Computed values

PET-OMat-S (machine-learned potential) run on Al2NiRu [P4/mmm], ε_biax = -3% in the (001) plane, all other strains zero (remark: without LO-TO splitting) finished: ω_max(Γ) = 395 cm-1
PBE run on MgAu3 [P63/mmc] (remark: without LO-TO splitting) finished: ω_max(Γ) = 211 cm-1